Computed values

Hf₂MnRh (P4/mmm, no. 123), neutral antisite Mn on the Rh sublattice, 32-atom supercell, referenced to the pure elements
functional: r²SCAN+rVV10
ΔE_f: 2.27 eV

NiCu₃(1 1 0) slab (P4/mmm, no. 123), 8.8-Å-thick slab
functional: r²SCAN
vacuum work function: 4.73 eV

zinc-blende CdTe (F-43m), Ni substituting for Cd, 1 in 16
functional: r²SCAN
net spin magnetic moment per cell: 2 Bohr magnetons
largest local magnetic moment (spin contribution): 1.163 Bohr magnetons

TlHCl2 (P21/m), sheet, 2 layers
functional: HISS+SOC
theoretical lowest direct band-gap energy E_dir: 4.306 eV

WMoS₂Se₂ (Pmc2₁, no. 26), two-dimensional (2D) nanosheet, 2-layer stack
functional: r²SCAN+rVV10
electron affinity (EA): 4.05 eV

YRh₂NiB (P2/m, no. 10), substitutional C impurity at the B site, 1-in-6 replacement
functional: r²SCAN+rVV10
average DOS within approximately ±0.4 eV of the Fermi level: 0.288 states/eV per atom

RuGa2Al6 (P31m), neutral Al-on-Ga antisite, 27-atom cell
functional: r²SCAN
average DOS within approximately ±0.4 eV of the Fermi level: 0.264 states/eV per atom

InGaTe (P3m1, no. 156)
functional: WC
average DOS within approximately ±0.2 eV of the Fermi level: 0.329 states/eV per atom
average v_F: 7.901 10⁵ m/s

2H-niobium diselenide, substitutional Al impurity at the Nb site, 1-in-8 replacement
functional: LDA
remark: doubtful: the cells may differ in a second way, such as a distortion that only some of them made, so their differences needn't come from the stated change
average DOS within approximately ±0.4 eV of the Fermi level: 0.680 states/eV per atom

Ag2Cu3Al (P2/m), (110) surface, 9.4 Å film
functional: HSE12
remark: doubtful: it includes the strain energy of another functional's geometry
E_surf: 1.16 J m⁻²

La₂NTe (Cccm, no. 66), substitutional Se impurity at the Te site, 1-in-8 replacement
functional: r²SCAN
substitution energy: -0.31 eV

Fe₂GeSi(1 1 0) slab (P4/mmm, no. 123), 9.9-Å-thick slab
functional: PET-OMat-S (machine-learned potential)
E_surf: 1.16 J m⁻²

MgIn₂Ga(1 1 0) slab (I4̄m2, no. 119), 4.4-Å-thick slab
functional: r²SCAN
vacuum work function: 4.05 eV

Bi2Te3-type diindium tritelluride, substitutional Si impurity at the In site, 1-in-14 replacement
functional: rVV10
substitution energy: 0.95 eV

La₃Fe₂Cu₂Si₄ (Immm, no. 71), neutral Fe vacancy, cell size N_atoms = 33
functional: GGA-PBEsol
average DOS within approximately ±0.4 eV of the Fermi level: 0.722 states/eV per atom

Ga₂Al₅SiP₂Sb₆ (Cm, no. 8), intermediate pair
functional: GGA-PBEsol
remark: doubtful: the reference from which the result counts may be unsound
pair interaction energy (negative = attractive): -0.046 eV

YSc₂Ga₃N₆ (C2/m, no. 12), neutral Ga vacancy (site 1 of 2), cell size N_atoms = 36
functional: r²SCAN+D3(BJ)
remark: doubtful: the moment doesn't fit the electron count, so bands are partly filled on this k-mesh
net spin magnetic moment per cell: 2.744 Bohr magnetons
largest local magnetic moment (spin contribution): 0.368 Bohr magnetons

Sr4MoAlO8 (Cmmm), neutral Mo interstitial, 28-atom cell
functional: GGA-PBEsol
remark: doubtful: differences from other cells or methods may come from unequal k-meshes, smearings or other settings
largest local magnetic moment (spin contribution): 1.927 Bohr magnetons

TeAsI (P2₁/m, no. 11)
functional: r²SCAN+rVV10+SOC
remark: doubtful: it includes the strain energy of another functional's geometry
ΔE_f: -0.25 eV per atom

TlGeF2Br (P-1), neutral Br vacancy, 30-atom cell
functional: rVV10
remark: doubtful: this method may have relaxed the cell to another structure than the given one
net spin magnetic moment per cell: 1 Bohr magnetons
largest local magnetic moment (spin contribution): 0.118 Bohr magnetons

LaMnF5 (C2/c), Ca substituting for La, 1 in 4
functional: BEEF-vdW
remark: not the ground state
net spin magnetic moment per cell: 19 Bohr magnetons
largest local magnetic moment (spin contribution): 4.384 Bohr magnetons

NiSnSb(0 1 0) slab (Pmn2₁, no. 31), 10.9-Å-thick slab
functional: HSE
vacuum work function: 4.49 eV

SrSc₄Ni₅(1 1 0) slab (P4/mmm, no. 123), 4.5-Å-thick slab
functional: HSE12
theoretical VBM–CBM gap: 0.00 eV

Cu₇Zn (Fm3̄m, no. 225), neutral antisite Cu on the Zn sublattice, cell size N_atoms = 32
functional: r²SCAN+D3(BJ)
average DOS within approximately ±0.4 eV of the Fermi level: 0.278 states/eV per atom